Calculated properties

Sb replacing Hf in HfZrO$_{4}$ in Pc (spin state with total moment 1 μB for defect charge -2 and 0 μB for defect charge -3, metastable form of the defect at charge -2) was studied in DD-r2SCAN (remark: one charge is never the lowest (negative U); the same atoms are lower as another defect), where its offset ΔQ of the potential energy curve minima for charge states -2 and -3 equals 4.66 amu^½ Å and its maximum atomic displacement between charge states -2 and -3 equals 0.43 Å.
Within HISS, Pt on Zr's site in monoclinic ZrO2 in P21/c (net spin 0 μB at charge -2 and 1 μB at charge -3) (remark: one charge is never the lowest (negative U); the host also self-traps holes; such values missed their lab check) is found to have an E$_{em}$^vert (h⁺ capture, initial q = -3) of 4.03 eV.
Within PBEsol on HSE06 geometries, a Mn–O defect pair (Mn$_{Ga}$–O$_{N}$) in wurtzite GaN (charge +1, spin 2, about Cs symmetry, nucleus: Ga with 4 N at 1.94 to 1.98 Å, 3.24 Å from the atom with the most spin) (remark: the isotropic part lacks core polarization) is found to have an A$_{iso}$(⁶⁹Ga) of 18.0 MHz and a Ga-69 dipolar hyperfine constant A$_{dip}$ (A∥ = A$_{iso}$ + 2A_dip) of 1.20 MHz.
Within binary-encounter-Bethe (BEB) theory on G0W0 levels//ωB97X-D3(BJ), gaseous TaEtCl4 (name: tetrachloro(ethyl)tantalum) (remark: not checked against measurements) is found to have a peak value of the total electron ionisation cross-section Q$_{ion}$ of 24.2 Å² and an electron impact energy at maximum σ$_{ion}$ of 70 eV.
Within DFT-r2SCAN, an Ni atom dissolved interstitially in amorphous Al$_{3}$O$_{3}$N (total cell charge 0, mean over cells of the lowest-energy site) (remark: this method missed its lab check; a learned potential made the glass) is found to have a nearest-neighbour distance from Ni of 1.88 Å.
the reaction RuF* → Ru* + F* on Ru/Si-terminated CsCl-type RuSi(110) precovered with 4.1 F per nm² (slab cell with a surface area of 0.97 nm²) was studied in rev-vdW-DF2 (remark: the surface itself rearranges), where its d(Ru–F) at the transition state for the bond being cleaved equals 2.01 Å, its imaginary frequency of the transition state (magnitude, rigid slab) equals 121 1/cm, its net QTAIM charge on the adsorbate in the transition state equals -0.82 e and its ΔZPE‡ (forward) equals -0.01 eV.
Si on Sb's site in Al2SbAs in P-4m2 (an ordered alloy, with the pure elements as reservoirs) was studied in rev-vdW-DF2 with HSE06 band edges (remark: not checked against measurements), where its midgap formation energy equals 0.76 eV and its defect charge state q (E$_{F}$ at midgap) equals -1 e.
Ag replacing Mg in periclase (MgO) (charge +2, spin 1/2, about D4h symmetry, nucleus: Mg with 6 O at 2.05 to 2.17 Å, 3.03 Å from the atom with the most spin, mean of 8 alike) was studied in r2SCAN on HSE06 geometries (remark: the sign means little, as η is near 1), where its ²⁵Mg nuclear quadrupole coupling constant equals -2.06 MHz.
(Ba, Ta)-codoped t-HfO$_{2}$ (P42/nmc) with dopants on 6.25% and 12.5% of cation sites, respectively (zero pressure, one Hf$_{26}$Ta$_{4}$Ba$_{2}$O$_{64}$ SQS) was studied in DFT-HSE06 (remark: not checked against measurements; the tetragonal cell is distorted, and is tetragonal only on average), where its computed band-gap energy (counting any defect levels) equals 5.0 eV.
Within r2SCAN on r2SCAN+rVV10 geometries, one H2O molecule in vitreous GeO$_{2}$ (most stable site in a single supercell, center 2.35 Å from the nearest unperturbed host atom, shortest guest–host distance d(H–O) = 1.74 Å) (remark: not checked against measurements; a learned potential made the glass) is found to have a solution energy (relative to the free gas, negative if bound) of -0.74 eV.
A Zn atom (bonded to 5 O; 3.16 Å from the defect) at interstitial H (charge +1; as a hydroxyl; nearest metals Ga at 2.5 Å, In at 2.6 Å, In at 2.7 Å, In at 2.8 Å and In at 2.8 Å) in amorphous In-Ga-Zn oxide (In:Ga:Zn = 3:2:1) was studied in DFT-r2SCAN (remark: not checked against measurements; a learned potential made the glass; without the cell's charged background, about 0.2 eV higher per unit of positive charge; with the core hole its sign may differ), where its initial-state chemical shift of the Zn 1s binding energy from its mean in the defect-free film equals -0.31 eV and its change in the atom's initial-state Zn 1s binding energy on introducing the defect equals -0.13 eV.
Within PBE0-D4//rev-vdW-DF2, solid Cr(C9H12O3)(CO)3 (C9H12O3 has SMILES COc1cc(OC)cc(OC)c1) (crystalline molecular solid, R3c symmetry, primitive-cell Z = 2) (remark: the same calculation in rev-vdW-DF2 missed its lab check on differences between like compounds) is found to have an energy of sublimation in the static-lattice approximation of 121.3 kJ mol⁻¹, a ΔH$_{subl}$ at T = 298 K of 114.5 kJ mol⁻¹ and a D4 contribution to ΔE$_{sub}$ (static) of 103.8 kJ mol⁻¹.
Within harmonic transition-state theory on RPBE//rev-vdW-DF2, acac dissociation from adsorbed Ir(acac)(CO)$_{2}$ into Ir(CO)$_{2}$* + acac* on Si-precovered Ir(211) (2.2 Si/nm²) (1.82 nm² cell, acac: acetylacetonate) (remark: the saddle has no imaginary mode on a rigid slab; may be too fast, as any rise to the separated fragments isn't counted) is found to have a lg(k$_{fwd}$/s⁻¹) at 200 °C of 9.1, a lg(k$_{fwd}$/s⁻¹) at 300 °C of 10.1, a lg(k$_{fwd}$/s⁻¹) at 400 °C of 10.7 and a log10 of the fraction of gas-phase collisions with the surface that lead to reaction at 300 °C of -1.8.
the aqueous [Ir(C$_{3}$H$_{2}$O$_{4}$)(H$_{2}$O)$_{4}$]⁺ ion (octahedral, singlet, ligand bound by 2 carboxyl O; ligand, in any protonation state: malonate) was studied in B3LYP-D4/C-PCM with no outer waters, where its maximum harmonic frequency ω$_{max}$ equals 3766 1/cm.
Within DFT-HSE06, Na on Al's site in wurtzite AlN in P63mc (charge 0, spin 1, about Cs symmetry, nucleus: Na with 4 N at 2.15 to 2.21 Å, part of the defect, 2.21 Å from the atom with the most spin) (remark: the isotropic part lacks core polarization) is found to have a ²³Na HFC principal value A$_{i}$ (smallest in magnitude) of 2.75 MHz, an intermediate-magnitude principal value of the ²³Na hyperfine tensor of -3.40 MHz and a principal ²³Na hyperfine coupling constant (largest in magnitude) of -19.4 MHz.
Within r2SCAN ΔSCF, Ca on Hf's site next to S on O's site in monoclinic HfO2 in P21/c (charge -2, on the O site with 3 Hf at 2.04 to 2.14 Å, atom: Ca with 6 O at 2.20 to 2.43 Å and 1 S at 2.70 Å, part of the defect) (remark: such values missed their lab check, which had only other elements) is found to have a Ca 2p core-level binding energy shift relative to substitutional Ca on the Hf site in charge state -2 of 0.13 eV, an initial-state contribution to the Ca 2p core-level shift relative to substitutional Ca on the Hf site in charge state -2 of 0.30 eV and a core-hole screening contribution to the Ca 2p binding-energy shift with respect to substitutional Ca_Hf with charge -2 of -0.17 eV.
Within PBE0-D3(BJ) on r2SCAN+rVV10 geometries, the reaction Al-O + HCl → Al-Cl + H-O of one molecule with one Al-O bond in amorphous LaAlO3 (at one 1.79 Å bond picked as typical, with the attacked Al bonded to 4 O, and the leaving O to 2 Al and 1 La at angles of 93° and 126° to the bond) (remark: a learned potential made the glass) is found to have a computed HOMO–LUMO gap at Γ of the initial molecule-free cell of 6.00 eV.
Within r2SCAN on r2SCAN+rVV10 geometries, a C atom (in C2H7GaN; bonded to 3 H and C) of the adsorbed product of the step O-GaEt2* + NH3 → O-GaEt(NH2)* + C2H6 (earlier: GaEt3 binds at O-H and loses Et as C2H6) on α-cristobalite SiO$_{2}$(101) surface with 4.9 single silanol groups per nm² (surface coverage 0.61 nm⁻²) (remark: the product may have lower forms) is found to have a Bader charge on C in the ground state of 0.01 e, a Bader atomic charge q(C) in the core-hole final state, hole charge counted of -1.06 e and a Bader electrons gained by the adsorbate upon core-hole creation (overestimates the charge transfer) of 0.08.
Within HISS, P on Si's site next to interstitial O in beta-Si3N4 in P63/m (net spin 1 μB at charge 0 and 0 μB at charge -1) (remark: it has rearranged away from the named sites; such values missed their lab check) is found to have an emission FWHM at 0 K for electron capture in charge state 0 of 0.70 eV and a FWHM at 0 K of the luminescence from hole capture by a centre of charge -1 of 0.68 eV.
A Zn–Zr defect pair (Zn$_{Al}$–Zr$_{Al}$) in α-Al$_{2}$O$_{3}$ (charge +1, spin 1/2, about C1 symmetry, nucleus: Zr with 6 O at 1.96 to 2.19 Å, part of the defect, 4.28 Å from the atom with the most spin) was studied in DFT-HSE06 (remark: the isotropic part is numerically unsure by about 3 MHz; the isotropic part lacks core polarization), where its A(⁹¹Zr) principal value (smallest in magnitude) equals 0.39 MHz, its ⁹¹Zr principal hyperfine coupling constant of intermediate magnitude equals -0.46 MHz and its ⁹¹Zr principal hyperfine coupling constant of largest magnitude equals 0.52 MHz.
interstitial O near the interface of SiO$_{2}$ on the polar faces of 4H-SiC (C-face (000$\bar{1}$) 4H-SiC/a-SiO$_{2}$ interface 2, 0.6 Å on the SiO$_{2}$ side, bonded to 2 Si in the 0 state and to 2 Si in the -2 state) was studied in DFT-HSE06 (remark: one site in one model; the defect moves or rebonds away from this site), where its M$_{tot}$ (spin) for charge state 0 equals 0.00 μ_B, its d$_{min}$ of the O atom (bond to Si, q = 0) equals 1.591 Å and its partial charge of the oxygen atom from intrinsic atomic orbitals, charge state 0 equals -0.91 e.
Diffusion of the C$_{N}$-V$_{N}$ complex in BN in F$\bar{4}$3m (path: the lowest for long-range travel, charge 0) was studied in DFT-r2SCAN (remark: not checked against measurements), where its lowest eigenvalue of the saddle-point elastic dipole tensor relative to the orientation-averaged ground state (positive for lattice expansion) equals -11.5 eV, its middle eigenvalue of ΔP = P$_{saddle}$ − ⟨P$_{ground}$ state⟩, with ⟨ ⟩ the average over orientations (positive for lattice expansion) equals 7.6 eV and its maximum eigenvalue of the elastic dipole difference P$_{saddle}$ − ⟨P$_{gs}$⟩, with ⟨ ⟩ the average over orientations (positive = expansive) equals 35.4 eV.
Within DFT-r2SCAN, Ca replacing Nb in NbC in Fm$\bar{3}$m is found to have a Ca Bader charge of 1.26 e, a Ca site moment, m(Ca) of 0 μ_B, an Ω$_{rel}$ of 5.0 Å3 and a closest Ca-C contact of 2.34 Å.
COOH* on Rh(111) with C5H5 preadsorbed at 1.3 nm⁻² (slab cell with a surface area of 1.57 nm²) was studied in RPBE//rev-vdW-DF2 (remark: the same calculation in rev-vdW-DF2 missed its lab check on clean surfaces; the clean surface's cell may differ in width), where its adsorption energy difference from the bare surface (positive if weaker) equals -0.01 eV.
In on Sn's site next to Sb on Sn's site in rutile SnO2 in P42/mnm (charge +1, spin 1/2, about Cs symmetry, nucleus: Sn with 6 O at 2.05 to 2.08 Å, 4.77 Å from the atom with the most spin, mean of 2 alike) was studied in r2SCAN on HSE06 geometries (remark: the isotropic part lacks core polarization), where its ¹¹⁹Sn isotropic hyperfine parameter equals 28.7 MHz and its A$_{dip}$(¹¹⁹Sn) (A∥ = A$_{iso}$ + 2A_dip) equals -0.40 MHz.
the reactant-side complex (gas-phase ligand exchange, WO$_{2}$Cl$_{2}$ + Ga(CH$_{3}$)$_{3}$ → WO$_{2}$(CH$_{3}$)Cl + Ga(CH$_{3}$)$_{2}$Cl) (spin-zero state) was studied in ωB97M-V//ωB97X-D3(BJ) (remark: not checked against measurements), where its H − H(separated reactants) at 298 K equals -20.6 kJ mol⁻¹.
Cr replacing Ni in Ni$_{2}$Si in Pnma (lowest of the nonequivalent sites, elemental-reference or zero-vacancy-energy bounds for the rich limits, equilibrium with other compounds disregarded) was studied in RPBE on r2SCAN geometries (remark: not checked against measurements), where its dissolution energy of Cr from bulk Cr (Ni-rich) equals 0.89 eV and its dissolution energy of Cr from bulk Cr (Si-rich) equals 0.12 eV.
Within DD-RSH-CAM, Re replacing Al in In$_{3}$AlAs$_{4}$ in P$\bar{4}$3m (alloy with an ordered atomic arrangement) is found to have a lowest charge state that is stable of 0.00 e.
Within DD-r2SCAN, Cr replacing La in hexagonal La$_{2}$O$_{3}$ (spin state with total moment 4 μB for defect charge -1 and 5 μB for defect charge -2, metastable form of the defect at charge -1) (remark: one charge is never the lowest (negative U); the spin is unsure) is found to have a (-/2-) double acceptor level above the valence band of 4.88 eV and a (-/2-) double acceptor level below the conduction band of 1.16 eV.
Sr replacing In in ZnInGaO$_{4}$ in R3m (ordered structure, -1 charge state) was studied in r2SCAN + T-matrix (remark: not checked against measurements; the defect's scattering is probably a little low; a charged defect's resonance can depend on the cell's size; the real, disordered material conducts heat much less well), where its lowest-lying phonon scattering resonance frequency, phase-shift derived, sharp or broad equals 2.0 THz.
Within r2SCAN-D4//rev-vdW-DF2, solid Sc(C12H19N2)(C5H5)2 (C12H19N2 has SMILES CC(C)N=C([N-]C(C)C)C1=CC=CC1) (molecular solid, P21/c, 4 f.u. per primitive cell, assumed isostructural with the yttrium analogue) (remark: the same calculation in rev-vdW-DF2 missed its lab check on differences between like compounds) is found to have an energy of sublimation in the static-lattice approximation of 120.3 kJ mol⁻¹, a latent heat of sublimation at 298 K, estimated by subtracting 2RT from the static energy of 115.3 kJ mol⁻¹ and a D4 contribution to ΔE$_{sub}$ (static) of 81.5 kJ mol⁻¹.
P on Si's site with added H near the interface of HfSiO4 on Si(001) (3.2 Å into the Si from interface 1, the upper (001) face of Si against HfSiO4) was studied in DFT-HSE06 (remark: one site in one model; its depth differs with its charge), where its M$_{tot}$ (spin) for charge state +2 equals 0.00 μ_B.